LC-ωPBE-D3(BJ)/SMD//B3LYP-D4 gives the Ge-H bond cleavage of cluster GeH₂(GeH₃)-H (Ge model) by H2O(aq) helped by NH₃ (3 further explicit waters, etchant at 1 mol/L, direct path with no adduct) (remark: this method missed its lab check; the change with temperature is unreliable; ωB97M-V's barriers for Ge and SiGe are far above those from measured etch rates) a log10 of the per-bond transition state theory rate in s⁻¹ at 80 °C in 1 M etchant of -10.3.